YSc2N3 (P-3m1) | DFT-r2SCAN | volume 12.5 Å^3/atom
HfZr2TiO8 (P-42m) | DFT-PBEsol | volume 10.7 Å^3/atom
monoclinic Al1 Ga1 In2 O6 (Cm, No. 8), -0.5% biaxial strain parallel to (100) | MACE-MPA-0+D3(BJ) (machine-learned potential) | volume 11.7 Å^3/atom
tetragonal ordered Ge0.5Si0.5O2 (I4_1md, No. 109) | CHGNet 0.3.0 (machine-learned potential) | volume 8.9 Å^3/atom